Computed values

compound; theory; conduction-band offset (second layer minus the first layer) [eV]; calculated bandgap of the first layer [eV]; calculated bandgap of the second layer [eV]
interface of β-(Al0.25Ga0.75)2O3 with β-(Al0.75Ga0.25)2O3, coherently strained to (−201)-oriented β-(Al0.75Ga0.25)2O3; a dielectric-dependent hybrid + spin-orbit coupling; 0.958; 5.75; 7.04